Calculated properties

Compound, Symmetry, Method, Remark, Enthalpy of mixing ΔH_mix with respect to pure Fm-3m nickel and Fm-3m cobalt [meV/atom]
Co7Ni, Fm-3m, r2SCAN, doubtful: it includes the strain energy of another functional's geometry, 2.038